DFT results

DFT-r2SCAN predicts that the RhAl(110)/O-terminated α-quartz SiO2(0001) coincidence interface with Cl substituted on Al sites (most stable site, one solute atom per 1.25 nm², matched at 10:6 surface cells, rotated by 0°, SiO2 strained by 0.9% and -1.1%) (remark: an idealized interface, with no sites tried inside the SiO2; the partner has distorted; a lower structure may exist; a lower, rearranged form isn't counted) has a solute-to-nearest-Rh distance for the Cl solute of 2.35 Å, a solute-to-nearest-Al distance for the Cl solute of 2.49 Å, a solute-to-nearest-O distance for the Cl solute of 2.84 Å, a solute-to-nearest-Si distance for the Cl solute of 3.21 Å, a Bader charge of the Cl solute of -0.53 e and a Voronoi volume of the Cl solute of 19.2 Å³.